Computed values

Crystal & Symmetry & System & Functional & Remark & Result \\
\hline
rhombohedral Sr$_{2}$TeI$_{2}$ & R$\bar{3}$m, No. 166 & - & r²SCAN+D3(BJ) & - & elastic stiffness coefficient c$_{13}$ 9.32 GPa; elastic stiffness coefficient c$_{33}$ 20.60 GPa; elastic stiffness coefficient c$_{44}$ 7.33 GPa; Poisson's ratio ν$_{H}$ in the Hill approximation 0.261 \\
monoclinic Mo$_{2}$MnMgO$_{8}$ & P2, No. 3 & - & SCAN0 & - & magnetic moment per atom 0.42 μB per atom \\
hexagonal V$_{4}$C$_{2}$GaSn & P$\bar{6}$m2, No. 187 & - & LDA & doubtful: it includes the strain energy of another functional's geometry & formation energy per atom -0.47 eV per atom \\
rhombohedral Cd$_{2}$Pb$_{2}$S$_{3}$Te & R3m, No. 160 & - & HSE06 & - & average volume per atom 32.0 Å^3/atom \\
monoclinic Pt$_{4}$WMoSi$_{6}$ & Pm, No. 6 & - & optB88-vdW & - & DOS within ~0.4 eV of E$_{F}$ 0.221 states/eV per atom \\
monoclinic Zn$_{2}$AgMgSe$_{4}$ & C2, No. 5 & - & PBEsol & - & DOS within ~0.4 eV of E$_{F}$ 0.558 states/eV per atom; energy difference ΔE with respect to the I$\bar{4}$2m ordered configuration -0.806 meV atom⁻¹ \\
Pt7In3 & C2/m & +1.6% uniaxial strain along [010], other dimensions held & PBEsol & - & DOS within ~0.2 eV of E$_{F}$ 0.572 states/eV per atom; E$_{strain}$ 3.469 meV atom⁻¹; axial stress under uniaxial loading (tensile positive) 4.156 GPa \\
monoclinic AlIn$_{2}$PAs$_{2}$ & Pm, No. 6 & - & CAM-B3LYP & - & onset of the high-absorption region (α ≥ 10/μm) 4.289 eV; spectral reflectance at 589 nm 20.22 %; refractive index at a wavelength of 589 nm 2.634; extinction coefficient at 589 nm 0.000; refractive index at a wavelength of 193 nm 3.579; extinction coefficient at 193 nm 1.353 \\
Ba2NCl & R-3m & - & HSE06@PBE & - & calculated bandgap 2.05 eV \\
hexagonal Al$_{6}$Ga$_{2}$Mn & P$\bar{6}$2m, No. 189 & - & mBEEF & - & formation energy per atom -0.06 eV per atom \\
rhombohedral Sr$_{2}$NaKCl$_{6}$ & R3, No. 146 & -2.4% biaxial strain in the (10-10) plane & HSE06 & - & electron effective mass m* 0.44 m_e \\
tetragonal Sn$_{2}$Nb & I4/mcm, No. 140 & - & r²SCAN & - & DOS within ~0.2 eV of E$_{F}$ 0.580 states/eV per atom; relative total energy (Fddd phase taken as zero) 40.37 meV atom⁻¹ \\
NiZnAs & P4/nmm & - & MS1 & doubtful: it includes the strain energy of another functional's geometry & relative total energy (F$\bar{4}$3m phase taken as zero) 16.73 meV atom⁻¹ \\
CaSnS2 & P4/nmm & started as P21/m & PBEsol & - & cell length a 4.029 angstrom; c lattice constant 11.47 angstrom; ρ 3.975 g/cc; avg. NN distance r$_{NN}$ 2.816 angstrom; min. NN distance for Sn 2.846 angstrom \\
tetragonal Cu$_{2}$CaSrF$_{8}$ & I422, No. 97 & on the lattice of SrCaAg2F8 & PBEsol & - & largest local magnetic moment (spin contribution) 0.702 Bohr magnetons \\
CAsF5N2OSe2 & P21/c & - & HSE06+D3 & - & calculated lowest direct bandgap 3.318 eV \\
SrCaFeSnO6 & F-43m & - & CHGNet 0.3.0 (machine-learned potential) & - & average volume per atom 12.8 Å^3/atom \\
cubic SnTiPb$_{2}$O$_{6}$ & Fm$\bar{3}$m, No. 225 & - & mBJ & - & directionally averaged hole effective mass (harmonic mean) 0.661 m_e \\
trigonal Au$_{3}$NiKC$_{6}$N$_{6}$ & P312, No. 149 & - & HSE06 & - & largest local magnetic moment (spin contribution) 1.721 Bohr magnetons \\
trigonal GaIn$_{5}$P$_{5}$As & P3m1, No. 156 & - & r²SCANh & - & calculated bandgap 1.07 eV \\
IrCo4Ni3 & P3m1 & - & PBEsol & without LO-TO splitting & top zone-centre optical mode 299 cm^-1 \\
tetragonal In$_{2}$Cu$_{4}$TiSc & P4/mmm, No. 123 & P4/mmm order with 33% unlike pairs & SevenNet-l3i5 (machine-learned potential) & - & average volume per atom 16.5 Å^3/atom \\
Sc2In2GaN5 & R-3m & - & PBEsol & - & average volume per atom 11.3 Å^3/atom \\
triclinic Nb$_{3}$Te$_{5}$ & P1, No. 1 & - & r²SCAN & - & average volume per atom 25.9 Å^3/atom \\
chalcopyrite InAuTe$_{2}$ & - & - & optB88-vdW & - & average volume per atom 35.0 Å^3/atom \\
tetragonal ZrBi$_{2}$Au$_{2}$O$_{4}$Se$_{2}$ & I4/mmm, No. 139 & - & HLE17 & - & electron effective mass m* 0.24 m_e \\
monoclinic C$_{6}$H$_{8}$Cl$_{2}$N$_{2}$Ni & P2/c, No. 13 & at 3 GPa & r²SCAN+rVV10 & without LO-TO splitting & top zone-centre optical mode 3316 cm^-1 \\
Ca3ZrTi2O9 & P-3m1 & - & evGW0@r²SCAN & - & calculated lowest direct bandgap 4.654 eV \\
orthorhombic In$_{2}$Au & Pnma, No. 62 & -1% biaxial strain in the (001) plane & r²SCAN & - & distance from gold to the furthest atom in its first coordination sphere 3.145 angstrom; out-of-plane strain ε$_{⊥}$ for the (001) orientation 0.838 % \\
orthorhombic Ga$_{2}$Pt$_{4}$ScMg & Amm2, No. 38 & - & r²SCAN & - & DOS within ~0.2 eV of E$_{F}$ 0.323 states/eV per atom \\
tetragonal IrBa$_{2}$O$_{4}$ & I4/mmm, No. 139 & on the lattice of Sr2IrO4 & HSE06 & - & bulk modulus B$_{0}$ 216 GPa \\
orthorhombic Ir$_{2}$FeCr & Pmmm, No. 47 & +3% biaxial strain in the (001) plane, other dimensions held & r²SCAN & - & DOS within ~0.2 eV of E$_{F}$ 0.853 states/eV per atom; average Fermi velocity 3.612 10⁵ m/s; spin polarization P close to the Fermi level 1.31 %; largest local magnetic moment (spin contribution) 3.336 Bohr magnetons \\